Calculated properties

Si vacancy (V_Si) near the SiO2/4H-SiC(1-100) interface, 4H-SiC, 0.2 Å in from interface 2, bonding 3 C + 1 O by r²SCAN (remark: one site in one model; a metastable level in HSE06; a broken-symmetry spin state; the same calculation in HSE06 missed its lab check) → (-1/-2) charge transition level above the VBM of 4H-SiC 1.81 eV